WC gives bcc Au a theoretical electronic band gap of 0.0 eV. Experimentally, Au (Fm-3m) has a band gap of 0 eV (a metal, no gap).